r2SCAN predicts that CaY2SnN (P4/mmm) has a C_abs/V of a small sphere in water (400–700 nm) of 12 μm²/μm³ and a C_abs/V of a small sphere in water (700–1350 nm) of 9.2 μm²/μm³.